Compound	Symmetry	Case	Theory	Remark	Result
HfZrBiSb	P-3m1	(11-20) surface, 4.1 Å film	hybrid DFT (HSE06)	-	DOS within ~0.2 eV of E$_F$ 0.450 states/eV per atom
RhPt2Zn	-	(100) film, about 8 Å thick ({110} on the underlying tetragonal axes), with Ni for the outermost Pt	DFT (LDA)	-	DOS within ~0.2 eV of E$_F$ 1.224 states/eV per atom
RhPdZnGa	P4mm	(110) surface, 6.4 Å film	DFT-PBEsol	-	DOS within ~0.2 eV of E$_F$ 0.372 states/eV per atom
PtNi3Al6	P3m1	(11-20) surface, 8.1 Å film	DFT (r2SCAN)	-	DOS within ~0.2 eV of E$_F$ 0.380 states/eV per atom
Ti$_3$IrCo$_2$ intermetallic	P4/mmm	-	HSE12	-	DOS within ~0.2 eV of E$_F$ 0.333 states/eV per atom; spin polarization around the Fermi energy 57.72 %; largest single-site spin moment (m$_{max}$) 1.820 Bohr magnetons
Ag7In3	C2/m	(100) surface, 7.3 Å film	r2SCAN+D3(BJ)-ATM	-	DOS within ~0.2 eV of E$_F$ 0.453 states/eV per atom
IrIn intermetallic	C2/m	(010) surface, thickness t = 6.7 Å	hybrid DFT (HSE06)	-	DOS within ~0.2 eV of E$_F$ 0.417 states/eV per atom
HfTiMnRh intermetallic	P4mm	(110) surface, thickness t = 8.7 Å	DFT-PBEsol	-	DOS within ~0.2 eV of E$_F$ 0.859 states/eV per atom; largest single-site spin moment (m$_{max}$) 1.828 Bohr magnetons
zirconium gallium tin carbide (Zr$_4$GaSnC$_2$)	P$\bar{6}$m2	(11$\bar{2}$0) surface, thickness t = 8.3 Å	HSE12s	-	DOS within ~0.2 eV of E$_F$ 0.489 states/eV per atom
palladium sulfide (Pd$_3$S)	Cmcm	(100) surface, thickness t = 11.0 Å	DFT (r2SCAN)	-	DOS within ~0.2 eV of E$_F$ 0.532 states/eV per atom
BaMgAu$_2$Ga intermetallic	I$\bar{4}$m2	(100) surface, thickness t = 6.6 Å	hybrid DFT (HSE06)	doubtful	DOS within ~0.2 eV of E$_F$ 0.343 states/eV per atom
Nb$_4$VSn$_2$ intermetallic	R$\bar{3}$m	(0001) surface, thickness t = 13.1 Å	DFT (r2SCAN)	-	DOS within ~0.2 eV of E$_F$ 0.700 states/eV per atom; spin polarization around the Fermi energy 13.50 %; largest single-site spin moment (m$_{max}$) 1.154 Bohr magnetons
Ni$_2$CuAl$_4$ intermetallic	R$\bar{3}$m	(11$\bar{2}$0) surface, thickness t = 8.1 Å	hybrid DFT (HSE06)	-	DOS within ~0.2 eV of E$_F$ 0.377 states/eV per atom
strontium zinc aluminum silicide (SrZn$_2$AlSi)	I4mm	(100) surface, thickness t = 10.6 Å	DFT-PBEsol	-	DOS within ~0.2 eV of E$_F$ 0.312 states/eV per atom
titanium cobalt arsenide (TiCoAs)	Pnma	(010) surface, thickness t = 7.3 Å	DFT (LDA)	-	DOS within ~0.2 eV of E$_F$ 0.863 states/eV per atom
nickel tungsten phosphide (NiWP$_2$)	P6$_3$/mmc	(10$\bar{1}$0) surface, thickness t = 8.6 Å	DFT (r2SCAN)	-	DOS within ~0.2 eV of E$_F$ 0.546 states/eV per atom
SnSi$_3$C (11$\bar{2}$0) surface	R3m	thickness t = 7.4 Å	DFT (r2SCAN)	-	DOS within ~0.2 eV of E$_F$ 0.203 states/eV per atom
magnesium yttrium copper silicide (Mg$_3$Y$_3$CuSi$_2$)	P$\bar{6}$2m	(10$\bar{1}$0) surface, thickness t = 6.2 Å	DFT-PBEsol	-	DOS within ~0.2 eV of E$_F$ 0.597 states/eV per atom
hafnium titanium vanadium selenide (HfTiV$_2$Se$_8$)	C2/m	two-dimensional crystal, 1 layer thick	vdW-DF-cx	-	DOS within ~0.2 eV of E$_F$ 0.481 states/eV per atom; spin polarization around the Fermi energy 79.38 %; largest single-site spin moment (m$_{max}$) 1.285 Bohr magnetons
ScZrZn$_2$ intermetallic	-	(010) slab, approx. thickness: 14 Å, orientation: {110} (parent cubic basis), substitution: Lu for outermost Sc	DFT (r2SCAN)	-	DOS within ~0.2 eV of E$_F$ 0.746 states/eV per atom
Pd$_4$AuIn intermetallic	C2/m	(100) surface, thickness t = 4.2 Å	DFT (LDA)	-	DOS within ~0.2 eV of E$_F$ 0.824 states/eV per atom
ZrNbW2N4	P-6m2	-	rMS-RPBEl	-	DOS within ~0.2 eV of E$_F$ 0.208 states/eV per atom
calcium gold arsenide (CaAuAs)	-	(11$\bar{2}$0) slab, roughly 11 angstroms thick, using the ordered phase's crystallographic axes, outermost arsenic atoms replaced by phosphorus	rev-vdW-DF2	-	DOS within ~0.2 eV of E$_F$ 0.248 states/eV per atom
Ti$_5$NbAl$_6$ intermetallic	Immm	(001) surface, thickness t = 17.8 Å	DFT-PBEsol	-	DOS within ~0.2 eV of E$_F$ 0.818 states/eV per atom